formula & system & functional & remark & -1/-2 CTL referenced to the 4H-SiC VBM [eV] \\
\hline
interstitial carbon near the interfaces of SiO$_{2}$ with the two polar faces of 4H-SiC (model 3) & 5.0 Å into the amorphous SiO2 from interface 2, the C face, (000-1), of 4H-SiC against SiO2, bonded to 1 O + 1 Si at charge +2, bonded to 1 O + 2 Si at charge -2 & r2SCAN meta-GGA & one site in one model; one charge is only metastable; includes a wider rearrangement of the stack; the defect moves or rebonds away from this site; the same calculation in HSE06 missed its lab check & 3.98 \\